DFT results

1. ScZrFe₄Si₄ (space group P4/mmm): DFT-r2SCAN formation energy -0.55 eV/atom
2. Lu3BC3 (space group P4/mmm): r²SCAN+rVV10 formation energy -0.66 eV/atom
3. CsSbO2 (space group Pbcm): r²SCAN+rVV10 calculated band gap 3.32 eV
4. RbBi(IO₃)₄ (space group Cc): DFT-HSE06 calculated least direct gap 4.46 eV